First-principles data

* Ta₄Nb₂C₃ (P3m1): r2SCAN meta-GGA a 3.118 Å, unit-cell parameter c 14.86 Å
* Ta₂WGe₆ (C222): r2SCAN meta-GGA a 4.915 Å, unit-cell edge length b 8.595 Å, unit-cell parameter c 6.697 Å, mass density 11.52 g/cm3, nearest-neighbor distance averaged over all atoms 2.637 Å, shortest interatomic distance 2.629 Å
* delta3-molybdenum mononitride, germanium substitutional on molybdenum (site 1 of 2), 1 in 16: r2SCAN meta-GGA a 5.748 Å, unit-cell parameter c 5.692 Å, volumetric strain based on volume per atom 1.335 %
* Zr₂Rh₃Si (R3̄m), tin substitutional on silicon, 1 in 4: r2SCAN meta-GGA a 5.347 Å, unit-cell parameter c 11.86 Å, ⟨d_NN⟩ (dopant site, 6-fold coordination) 2.644 Å, volumetric strain based on volume per atom 2.734 %
* chalcopyrite silver aluminum telluride, lithium substitutional on aluminum, 1 in 8: r2SCAN meta-GGA a 6.306 Å, unit-cell parameter c 12.36 Å, ⟨d_NN⟩ (dopant site, 4-fold coordination) 2.707 Å, volumetric strain based on volume per atom -0.097 %
* Ga₆AlAs₅Sb₂ (P1), selenium substitutional on antimony (next to 3 Al and 1 Ga), 1 in 6: r2SCAN meta-GGA a 4.110 Å, unit-cell edge length b 4.107 Å, unit-cell parameter c 23.56 Å, ⟨d_NN⟩ (dopant site, 4-fold coordination) 2.566 Å, volumetric strain based on volume per atom -0.274 %
* LN-type zinc metastannate, molybdenum substitutional on tin, 1 in 8: r2SCAN meta-GGA a 5.273 Å, unit-cell parameter c 14.05 Å, ⟨d_NN⟩ (dopant site, 6-fold coordination) 2.048 Å, volumetric strain based on volume per atom -0.255 %
* Ni₆AuIn₄Bi (P6̄m2): r2SCAN meta-GGA a 5.216 Å, unit-cell parameter c 8.709 Å
* In₄GaAs₂Sb₃ (I4̄m2): r2SCAN meta-GGA a 4.454 Å, unit-cell parameter c 31.41 Å
* WPt₁₂Cu₃ (P4/mmm): DFT (PBEsol) a 3.879 Å, unit-cell parameter c 15.32 Å
* HfTi₃Bi₂P₂ (P3m1): r2SCAN meta-GGA a 3.717 Å, unit-cell parameter c 12.98 Å, mass density 8.573 g/cm3, nearest-neighbor distance averaged over all atoms 2.582 Å, shortest interatomic distance 2.456 Å
* ZrTi₂TaN₄ (P2/m): r2SCAN meta-GGA a 5.346 Å, unit-cell edge length b 3.089 Å, unit-cell parameter c 5.353 Å